Computed values

At the DFT-r2SCAN level, KNiUS<sub>4</sub> (potassium nickel uranium sulfide) (space group P2<sub>1</sub>/m, #11) shows an average K Bader charge of 0.84 e, an average Ni Bader charge of 0.61 e, an average U Bader charge of 2.13 e and an average S Bader charge of -0.90 e.
At the DFT-r2SCAN level, La<sub>3</sub>Al<sub>4</sub>Ge<sub>4</sub> (lanthanum aluminum germanide) (space group C2/m, #12) shows an average La Bader charge of 1.36 e, an average Al Bader charge of 0.79 e and an average Ge Bader charge of -1.80 e.
According to DFT-r2SCAN, the In-Sn-Bi compound In<sub>5</sub>Sn<sub>4</sub>Bi (space group P4/mmm, #123) has an average In Bader charge of 0.13 e, an average Sn Bader charge of -0.12 e and an average Bi Bader charge of -0.18 e.
At the DFT-r2SCAN level, CuS<sub>2</sub>O<sub>4</sub>P<sub>2</sub>F<sub>12</sub> (space group Fdd2, #43) shows an average Cu Bader charge of 1.45 e, an average P Bader charge of 4.00 e, an average S Bader charge of 2.55 e, an average O Bader charge of -1.21 e and an average F Bader charge of -0.81 e.
At the r2SCAN+U+rVV10 level, NiRh<sub>2</sub>F<sub>12</sub> (nickel rhodium fluoride) (space group P-1, #2) shows an average Ni Bader charge of 1.57 e, an average Rh Bader charge of 2.27 e and an average F Bader charge of -0.51 e.
According to DFT-r2SCAN, ordered Ti<sub>2</sub>Ga<sub>2.5</sub>Al<sub>0.5</sub> (space group P4/m, #83) has an average Ti Bader charge of 1.03 e, an average Ga Bader charge of -0.85 e and an average Al Bader charge of 0.16 e.
According to DFT-r2SCAN, the Ni-Cu-Ga compound Ni<sub>3</sub>CuGa<sub>2</sub> (space group P4/mmm, #123) has an average Ni Bader charge of -0.24 e, an average Cu Bader charge of 0.00 e and an average Ga Bader charge of 0.37 e.
At the DFT-r2SCAN level, the Mg-Rh-Ga compound Mg<sub>8</sub>Rh<sub>2</sub>Ga (space group C2/m, #12) shows an average Mg Bader charge of 1.44 e, an average Rh Bader charge of -4.36 e and an average Ga Bader charge of -2.80 e.
According to DFT-r2SCAN, the Ca-Ir-Ga compound Ca<sub>3</sub>IrGa<sub>2</sub> (space group Pnma, #62) has an average Ca Bader charge of 1.34 e, an average Ir Bader charge of -1.95 e and an average Ga Bader charge of -1.03 e.
According to r2SCAN+U, TbFeO3 (space group Pnma) has an average Tb Bader charge of 2.20 e, an average Fe Bader charge of 1.89 e and an average O Bader charge of -1.36 e.
At the r2SCAN+U level, Tl<sub>3</sub>Cd<sub>2</sub>MnF<sub>9</sub> (thallium cadmium manganese fluoride) (space group P-3m1, #164) shows an average Tl Bader charge of 0.89 e, an average Cd Bader charge of 1.49 e, an average Mn Bader charge of 1.66 e and an average F Bader charge of -0.81 e.
According to DFT-r2SCAN, Sm2Mn3Cu9P7 (space group P-6) has an average Sm Bader charge of 1.64 e, an average Mn Bader charge of 0.99 e, an average Cu Bader charge of 0.18 e and an average P Bader charge of -1.12 e.
According to DFT-r2SCAN, MgAg<sub>2</sub>GeS<sub>4</sub> (space group I-4, #82) has an average Ag Bader charge of 0.44 e, an average Mg Bader charge of 1.68 e, an average Ge Bader charge of 1.45 e and an average S Bader charge of -1.00 e.
According to DFT-r2SCAN, the Ta-W-Fe compound Ta<sub>6</sub>WFe<sub>5</sub> (space group Cmmm, #65) has an average Ta Bader charge of 0.81 e, an average W Bader charge of -1.04 e and an average Fe Bader charge of -0.77 e.
At the DFT-r2SCAN level, PtSiBi (space group C2/m) shows an average Pt Bader charge of -1.55 e, an average Si Bader charge of 1.12 e and an average Bi Bader charge of 0.43 e.
According to DFT-r2SCAN, La2Ag2GeSi (space group No. 156) has an average La Bader charge of 1.58 e, an average Ag Bader charge of -0.60 e, an average Ge Bader charge of -1.01 e and an average Si Bader charge of -0.97 e.